{"formula": "gaseous FeI(CO)", "case": "name: carbonyliodoiron", "xc": "ωB97M-V//ωB97X-D3(BJ)", "remark": "not checked against measurements; spin-contaminated; probably a little low, as the bonds to iodine come out too short", "vertical EA [eV]": 1.27, "vertical electron detachment energy of the anion [eV]": 1.70}
{"formula": "gaseous NiI(NH2)", "case": "name: amidoiodonickel", "xc": "CCSD(T)//ωB97X-D3(BJ)", "remark": "not checked against measurements; probably a little low, as the bonds to iodine come out too short", "vertical EA [eV]": 2.36, "vertical electron detachment energy of the anion [eV]": 2.43}
{"formula": "gaseous VO2(OH)", "case": "name: hydroxodioxovanadium", "xc": "r2SCAN-D4//ωB97X-D3(BJ)", "remark": "not checked against measurements", "vertical EA [eV]": 1.98, "adiabatic electron affinity [eV]": 2.32}
{"formula": "gaseous Co(CO)2(NO)(OH2)", "case": "name: aquadicarbonyl(nitrosyl)cobalt", "xc": "r2SCAN-D4//ωB97X-D3(BJ)", "remark": "not checked against measurements; not a one-electron transition, so may not be a spectrum's first strong band", "vertical EA [eV]": 0.79}